Simulation summary

compound & symmetry & method & remark & photon energy at which absorption reaches 1 per μm [eV] \\
\hline
NbOCl2 & Pmn21 & r2SCAN+rVV10 with independent particles and HSE06's gap, where absorption reaches 1 per μm & by direct transitions alone, 0.21 eV above the indirect gap & 2.05 \\